Calculated properties

compound & space group & system & theory & percentage ratio of third-order to harmonic forces under classical thermal sampling & percentage of the inverse lifetime of heat-carrying phonons due to four-phonon collisions & percentage contribution of tunneling to thermal conductivity \\
\hline
LaCrIrO6 & P-31c & at 300 K & r2SCAN+U & 16 & 6 & 6 \\
orthorhombic GeS2 & Fdd2 & at 600 K & r2SCAN+rVV10 & 23 & 48 & 47 \\
IrRhMg$_{2}$O$_{8}$ & Cmmm & at 300 K & r²SCAN & 15 & 5 & 1 \\
SiSeS & P21/c & at 600 K & r2SCAN+rVV10 & 22 & 25 & 8 \\
CdCu$_{2}$GeTeSe$_{3}$ & Cm & at 300 K & r2SCAN+rVV10 & 22 & 16 & 3 \\
In$_{5}$AgSe$_{8}$ & P$\bar{4}$2m & at 600 K & r2SCAN+rVV10 & 29 & 35 & 19 \\
SnGa$_{2}$MgN$_{4}$ & I$\bar{4}$2m & at 600 K & r²SCAN & 20 & 6 & 1 \\
cubic perovskite VRbF$_{3}$ & - & at 300 K & r2SCAN+U & 22 & 15 & 6 \\
GaAgSiS$_{4}$ & I$\bar{4}$ & at 600 K & r²SCAN & 25 & 27 & 13 \\
K5La4Si4O16F & I-4 & at 300 K & r²SCAN & 16 & 7 & 22 \\
inverse spinel Zn2SnO4 & Imma & at 300 K & r²SCAN & 16 & 7 & 3 \\
Mn2FeGe5 & P-4n2 & at 300 K & r²SCAN & 17 & 6 & 28 \\
SiSe2 & P21/c & at 300 K & r2SCAN+rVV10 & 16 & 13 & 10 \\
AlTe (aluminum monotelluride) & C2/m & at 300 K & r2SCAN+rVV10 & 18 & 9 & 1 \\
FeEu$_{2}$H$_{6}$ & Fm$\bar{3}$m & at 300 K & r²SCAN & 20 & 7 & 1 \\
Ca$_{4}$As$_{2}$Se & Fd$\bar{3}$m & at 600 K & r2SCAN+rVV10 & 29 & 10 & 12 \\
columbite manganese niobate & - & at 300 K & r2SCAN+U & 15 & 4 & 12 \\
Au$_{2}$Ba$_{5}$O$_{8}$ & I4/mmm & at 300 K & r²SCAN & 18 & 15 & 13 \\
CuSi$_{2}$P$_{3}$ & Imm2 & at 600 K & r²SCAN & 23 & 12 & 1 \\
Co$_{5}$V$_{4}$As$_{5}$ & I$\bar{4}$ & at 300 K & r²SCAN & 13 & 2 & 1 \\
MgMnSbO6 & P-31c & at 600 K & r2SCAN+U & 25 & 5 & 17 \\
ZnCu$_{2}$GeTeS$_{3}$ & Cm & at 300 K & r²SCAN & 21 & 14 & 2 \\
GaBa$_{4}$SbO$_{8}$ & Cmmm & at 600 K & r²SCAN & 23 & 15 & 20 \\
ordered BeSn$_{0.5}$Si$_{0.5}$As$_{2}$ & I$\bar{4}$ & at 300 K & r²SCAN & 15 & 6 & 0.00 \\
half-Heusler SnPdHf & F$\bar{4}$3m & at 600 K & r²SCAN & 19 & 9 & 1 \\
OsNd$_{2}$LiO$_{6}$ & P2$_{1}$/c & at 600 K & r²SCAN & 22 & 13 & 25 \\
Mn$_{2}$Zn$_{4}$K$_{2}$Si$_{4}$O$_{15}$ & Imm2 & at 300 K & r2SCAN+U & 16 & 27 & 39 \\
olivine-type TbNaGeO$_{4}$ & - & at 600 K & r²SCAN & 22 & 10 & 19 \\
Sr2Hf7O16 & R-3 & at 600 K & r²SCAN & 19 & 9 & 27 \\
CrInZnSe$_{4}$ & Imma & at 600 K & r²SCAN & 26 & 12 & 10 \\
In$_{2}$TeSe$_{2}$ & I4$_{1}$md & at 300 K & r2SCAN+rVV10 & 20 & 21 & 5 \\
Nb$_{2}$CoBaO$_{8}$ & P$\bar{1}$ & at 300 K & r2SCAN+U & 15 & 16 & 15 \\